Simulation summary

- clean (111) surface of rhodium, surface Rh atom (bonded to H and 9 Rh; level with the adsorbate-free surface's top heavy atom; one of 2 alike) beside reacted SiHCl3 (split into Cl2Si (on Rh), H (on Rh) and Cl (on Rh)), 1.01 nm⁻² coverage: PBEsol ΔSCF on r²SCAN+rVV10 geometries (remark: its lab check passed, but had no case like this; other products may be lower) core-level Rh 3d5/2 binding energy (from the Fermi level, calibrated to one measured line) 306.72 eV, core-level Rh 3d5/2 binding-energy shift (relative to the substrate's own line) -0.50 eV